Computed values

monoclinic gallium(III) oxide, pair made of H at an interstitial site and a Ca dopant on a Ga site, charge +1, spin 1/2, on the Ga site with 6 O at a mean 2.00 Å, about C1 symmetry, nucleus: Ga with 6 O at 1.94 to 2.07 Å, 4.39 Å from the atom with the most spin | PBEsol on HSE06 geometries (remark: the isotropic part lacks core polarization) | isotropic hyperfine parameter a(⁶⁹Ga): -12.0 MHz | axial hyperfine coupling constant b of ⁶⁹Ga (with A∥ = a + 2b): 0.78 MHz
wurtzite gallium(III) nitride, pair made of a Fe dopant on a Ga site and a F dopant on a N site, charge +2, spin 5/2, about Cs symmetry, nucleus: Ga with 4 N at 1.93 to 1.96 Å, 3.2 Å from the atom with the most spin, mean of 2 alike, the lower in isotropic coupling's size of 2 such | hybrid DFT (HSE06) (remark: the isotropic part lacks core polarization) | isotropic hyperfine parameter a(⁶⁹Ga): 6.86 MHz | axial hyperfine coupling constant b of ⁶⁹Ga (with A∥ = a + 2b): 1.34 MHz
zinc-blende GaAs in F-43m, As on Ga's site next to Te on As's site, charge 0, spin 1/2, about C3v symmetry, nucleus: Ga with 4 As at 2.44 to 2.45 Å, 7.13 Å from the atom with the most spin, mean of 3 alike | PBEsol on HSE06 geometries (remark: rough, as it's sensitive to the k-mesh; the isotropic part lacks core polarization) | isotropic hyperfine parameter a(⁶⁹Ga): 40.3 MHz | axial hyperfine coupling constant b of ⁶⁹Ga (with A∥ = a + 2b): 1.41 MHz
zinc-blende gallium(III) phosphide in #216, Au dopant on a Ga site, charge +1, spin 3/2, about Td symmetry, nucleus: Ga with 4 P at 2.36 Å, 7.7 Å from the atom with the most spin, mean of 12 alike | DD-PBE0 on HSE06 geometries (remark: the ground state is unsure; the isotropic part lacks core polarization) | isotropic hyperfine parameter a(⁶⁹Ga): 0.98 MHz | axial hyperfine coupling constant b of ⁶⁹Ga (with A∥ = a + 2b): 0.61 MHz